Calculated properties

At the PBEsol on r²SCAN+rVV10 geometries level, a free-standing (111) film of 5 cation layers cut from polar orthorhombic (Pca21) ZrO2 (polar axis c, with 1 × (OH⁻ added on the positive face and H⁺ added on the negative face) per 46 Å² cell) (remark: not checked against measurements; sensitive to the arrangement of H) shows a difference in vacuum energy level, positively poled face minus negatively poled face of 0.36 eV.
According to PBEsol on r²SCAN+rVV10 geometries, a free-standing (001) slab of polar orthorhombic (Pca21) Hf₀.₅Zr₀.₅O₂ with 6 cation layers (P ∥ c, alternating Hf/Zr planes, 1×2 cell, 2 OH⁻ (+ face) and 2 H⁺ (− face) adsorbed per 53 Å²) (remark: not checked against measurements; sensitive to the arrangement of H) has a difference in vacuum energy level, positively poled face minus negatively poled face of 0.92 eV.
At the HSE06 on r²SCAN+rVV10 geometries level, a free-standing (001) film of 2 cation layers cut from polar orthorhombic (Pca21) HfO2 (polar axis c, with 2 H2O taken up on each face and 1 × (H⁺ taken off on the positive face and H⁺ added on the negative face) per 26 Å² cell) (remark: not checked against measurements; sensitive to the arrangement of H) shows a difference in vacuum energy level, positively poled face minus negatively poled face of -0.12 eV.